First-principles data

Crystal  Space group  System  Functional  Remark  Result
MgAg₂Cu(110) surface  Fm-3m  d_slab = 11.1 Å  GGA-PBEsol  -  N(E) within ~0.2 eV of E_F 0.328 states/eV per atom
TaRh₂  Cmmm  -  GGA-PBEsol  -  N(E) within ~0.2 eV of E_F 0.491 states/eV per atom
CeOsSi₃(100) surface  I4mm  d_slab = 8.3 Å  GGA-PBEsol  -  N(E) within ~0.2 eV of E_F 1.224 states/eV per atom
MnPt₂Al(110) surface  P4/mmm  d_slab = 4.0 Å  HSE06 hybrid DFT  not the ground state  N(E) within ~0.2 eV of E_F 0.242 states/eV per atom; largest on-site spin moment 4.519 μB
BaPdZn₂(001) surface  Cmcm  d_slab = 7.6 Å  GGA-PBEsol  -  N(E) within ~0.2 eV of E_F 0.452 states/eV per atom
Ti₂GaGe₃  -  thin film exposing the (010) face, thickness: approx. 11 Å, indexing: ordered cell, substitution: Nb for outermost Ti  r2SCAN meta-GGA  -  N(E) within ~0.2 eV of E_F 0.501 states/eV per atom
Mg₃Y₃IrPt₂(10-10) surface  P-62m  d_slab = 6.3 Å  HSE06 hybrid DFT  doubtful  N(E) within ~0.2 eV of E_F 0.518 states/eV per atom
La₆AuAg₂  P-3m1  -  HSE06 hybrid DFT  -  N(E) within ~0.2 eV of E_F 0.687 states/eV per atom
Sc₂Zr₂N₃  -  thin film exposing the (001) face, thickness: approx. 11 Å, indexing: ordered cell  GGA-PBEsol  -  N(E) within ~0.2 eV of E_F 0.590 states/eV per atom
Sr₂Ni₃(10-10) surface  P-3m1  d_slab = 10.5 Å  r²SCAN+rVV10  doubtful: the cells may be in different spin or electronic states, so their differences needn't come from the stated change  N(E) within ~0.2 eV of E_F 1.131 states/eV per atom
Y₄Ru₂Ag  -  thin film exposing the (0001) face, thickness: approx. 8 Å, indexing: ordered cell, substitution: Gd for outermost Y  GGA-PBEsol  -  N(E) within ~0.2 eV of E_F 0.845 states/eV per atom; near-E_F spin polarization -25.42 %; largest on-site spin moment 6.963 μB
PdPt2NiGe2  P3m1  (11-20) surface, 6.0 Å film  r2SCAN meta-GGA  -  N(E) within ~0.2 eV of E_F 0.639 states/eV per atom
Pt2Pd3Zn2  C2/m  (100) surface, 13.1 Å film  r²SCAN+SOC  -  N(E) within ~0.2 eV of E_F 0.753 states/eV per atom
NiCu(10-11) surface  R-3m  d_slab = 4.3 Å  HSE06 hybrid DFT  -  N(E) within ~0.2 eV of E_F 0.275 states/eV per atom; near-E_F spin polarization -12.75 %; largest on-site spin moment 1.095 μB
YRhPdIn(110) surface  F-43m  d_slab = 4.7 Å  r2SCAN meta-GGA  -  N(E) within ~0.2 eV of E_F 0.465 states/eV per atom
Ag3Cu2Al2  R3m  (11-20) surface, 5.6 Å film  r2SCAN meta-GGA  doubtful  N(E) within ~0.2 eV of E_F 0.284 states/eV per atom
In3Te  R-3m  -  GGA-PBEsol  -  N(E) within ~0.2 eV of E_F 0.394 states/eV per atom; ⟨v_F⟩ 9.805 10⁵ m/s
CoPt2Ge4  C2/m  -  HSE06 hybrid DFT  -  N(E) within ~0.2 eV of E_F 0.239 states/eV per atom
In₂AlF₆(010) surface  C2/m  d_slab = 3.6 Å  r2SCAN meta-GGA  -  N(E) within ~0.2 eV of E_F 0.060 states/eV per atom
Cr₂ZrS₄  -  thin film exposing the (001) face, thickness: approx. 11 Å, indexing: ordered cell  PBEsol+SOC  -  N(E) within ~0.2 eV of E_F 0.505 states/eV per atom; largest on-site spin moment 2.897 μB; largest magnitude of the atomic orbital moment μ_L 0.017 μB
Ti₂WMoC₄(010) surface  C2/m  d_slab = 6.1 Å  r2SCAN meta-GGA  -  N(E) within ~0.2 eV of E_F 0.452 states/eV per atom
HfCoSi  Pnma  (010) surface, 5.7 Å film  vdW-DF-C09  -  N(E) within ~0.2 eV of E_F 0.655 states/eV per atom
LiSnS₂(10-10) surface  R-3m  d_slab = 5.4 Å  WC  -  N(E) within ~0.2 eV of E_F 0.126 states/eV per atom
RbO₂  C2/c  -  r²SCAN+D3(BJ)  -  N(E) within ~0.2 eV of E_F 1.647 states/eV per atom
Co5Pd  P4/mmm  (110) surface, 5.4 Å film  GGA-PBEsol  -  N(E) within ~0.2 eV of E_F 1.434 states/eV per atom; largest on-site spin moment 1.937 μB
SrRuPF  P4/nmm  -  GGA-PBEsol  -  N(E) within ~0.2 eV of E_F 0.294 states/eV per atom
Zn4Al3  P63/m  (0001) surface, 11.5 Å film  HLE17  doubtful  N(E) within ~0.2 eV of E_F 0.363 states/eV per atom
YSi2  -  (110) film, about 8 Å thick  rev-vdW-DF2  -  N(E) within ~0.2 eV of E_F 0.437 states/eV per atom
V3Rh2Pt  P4/mmm  (110) surface, 7.6 Å film  r²SCAN+rVV10+SOC  -  N(E) within ~0.2 eV of E_F 1.182 states/eV per atom
Y₂PdGe(100) surface  P2₁/m  d_slab = 10.8 Å  optB88-vdW  -  N(E) within ~0.2 eV of E_F 0.386 states/eV per atom
YPdAs  P6₃mc  -  r2SCAN meta-GGA  -  N(E) within ~0.2 eV of E_F 0.366 states/eV per atom
Hf3Al2  P42/mnm  (100) surface, 15.0 Å film  GGA-PBEsol  -  N(E) within ~0.2 eV of E_F 1.095 states/eV per atom